| formula | symmetry | case | method | remark | result |
|---|---|---|---|---|---|
| HfSiSe | P4/nmm | - | PBEsol + spin-orbit coupling | - | electron-phonon coupling parameter λ_ep 0.14; Σλ_ν/λ for the three lowest phonon branches (ν = 1–3) 21 %; SC transition temperature (Tc) 0.00 K; superconducting Tc from anisotropic theory 0.00 K; phonon-enhanced Sommerfeld coefficient 1.1 mJ/(K² mol of formula units); total DOS at the Fermi level (both spins) 0.14 per eV per atom |
| ZnInGeAs3 | Cm, No. 8 | - | r2SCAN+rVV10 | - | mean vibrational frequency 165 cm⁻¹; Debye characteristic temperature from the first moment of the phonon spectrum 317 K; maximum phonon gap width Δω_max 0 cm⁻¹; ZPE 30.8 meV atom⁻¹; constant-volume specific heat (Cv, 298 K) 0.294 J/(g K) |
| Li3Ni2SbO6 | C2/m, No. 12 | - | r2SCAN+U | - | closest Sb–O contact distance 1.99 angstrom; closest Ni–O contact distance 2.08 angstrom; closest Li–O contact distance 2.13 angstrom |
| CsBO2 | R-3c, No. 167 | CB electrons | HSE06 + spin-orbit coupling | - | absolute Seebeck coefficient S(T = 300 K) at doping level N = 1e+18 cm⁻³ -409 μV K⁻¹; absolute Seebeck coefficient S(T = 300 K) at doping level N = 1e+19 cm⁻³ -218 μV K⁻¹; absolute Seebeck coefficient S(T = 300 K) at doping level N = 1e+20 cm⁻³ -71 μV K⁻¹ |
| Hg3TeSe2 | Cc | - | r2SCAN + spin-orbit coupling | The undoped crystal's own electrons and holes change the coefficient by 10 μV/K or more up to 10¹⁹ per cm³ at 300 K, up to 10²⁰ at 600 K and up to 10²⁰ at 900 K, and the second set's often at heavier doping and lower temperature too. Those values, of which some even have their sign reversed, hang on the gap, and on giving electrons and holes the same relaxation time. r2SCAN can close a real gap. HSE06 gives these bands a gap of 0.01 eV | thermoelectric power of the undoped crystal along its lowest-resistivity direction at 300 K -42 μV K⁻¹; thermoelectric power of the undoped crystal along its lowest-resistivity direction at 600 K -40 μV K⁻¹; thermoelectric power of the undoped crystal along its lowest-resistivity direction at 900 K -35 μV K⁻¹; intrinsic Seebeck coefficient along the second most conductive axis at 300 K -59 μV K⁻¹; intrinsic Seebeck coefficient along the second most conductive axis at 600 K -53 μV K⁻¹; intrinsic Seebeck coefficient along the second most conductive axis at 900 K -46 μV K⁻¹ |
| InN | F-43m, No. 216 | - | r2SCAN + spin-orbit coupling | The undoped crystal's own electrons and holes change the coefficient by 10 μV/K or more up to 10²⁰ per cm³ at 300 K, up to 10²⁰ at 600 K and up to 10²⁰ at 900 K, and the second set's often at heavier doping and lower temperature too. Those values, of which some even have their sign reversed, hang on the gap, and on giving electrons and holes the same relaxation time. r2SCAN can close a real gap. HSE06 gives these bands a gap of 0.48 eV | intrinsic electron or hole concentration at 300 K 1.3e+18 cm⁻³; intrinsic electron or hole concentration at 600 K 5.8e+18 cm⁻³; intrinsic electron or hole concentration at 900 K 1.4e+19 cm⁻³ |
| TcCl3 | C2/m | at 600 K | r2SCAN+rVV10 | - | cutoff frequency for 50% of the phonon heat transport in 100 nm grains 60 cm⁻¹; cutoff frequency for 90% of the phonon heat transport in 100 nm grains 135 cm⁻¹ |
| CsCu2Br3 | Cmcm, No. 63 | - | r2SCAN and r2SCAN+rVV10 | has imaginary modes | high-frequency relative permittivity 3.67; n 1.92; refractive index anisotropy (Δn) 0.073; R (below E_g) 0.099; electronic polarisability 18.8 Å³ per formula unit; ω_LO,max 194 cm⁻¹ |
| K4SiO4 | P2_1/c, No. 14 | - | r²SCAN | without LO-TO splitting | highest optical phonon frequency at Γ 898 cm⁻¹ |
| BeAs2 | C2/c, No. 15 | - | HSE06 + spin-orbit coupling | - | electrical conductivity per relaxation time σ/τ of the undoped material in its most conductive direction at 600 K 0.00097 ×10¹⁸ per Ω m s; electrical conductivity per relaxation time σ/τ of the undoped material in its most conductive direction at 900 K 0.038 ×10¹⁸ per Ω m s; second-highest principal conductivity over scattering time at 600 K without doping 0.00074 ×10¹⁸ per Ω m s; second-highest principal conductivity over scattering time at 900 K without doping 0.030 ×10¹⁸ per Ω m s; σ/τ (no doping, third principal direction, T = 600 K) 0.00069 ×10¹⁸ per Ω m s; σ/τ (no doping, third principal direction, T = 900 K) 0.027 ×10¹⁸ per Ω m s |
| Bi6ZrO8(PO4)2 | C2, No. 5 | - | r²SCAN | - | highest longitudinal piezoelectric constant e 1.73 C/m²; magnitude of the piezoelectric charge constant under hydrostatic pressure 15.3 pC/N; max. thickness-mode k² 6.5 %; maximum effective transverse piezoelectric coefficient e_31,f 1.18 C/m² |
| La6Mg23P | Fm-3m | - | r²SCAN | - | transition temperature T_c calculated with μ* set to 0.10 1.4 K; transition temperature T_c calculated with μ* set to 0.16 0.40 K |